Simulation summary

Cd in hcp Ti at the symmetric tilt grain boundary with boundary plane (10-12) and rotation axis [1-210], X_Ti substitutional at the GB, distance to GB plane 3.6 Å, one X atom per 0.81 nm²
functional: r²SCAN
remark: this method missed its lab check; the host has moments that may be an artifact
E_seg vs. substitutional solute in bulk Ti (E_seg < 0: segregation favored): -0.02 eV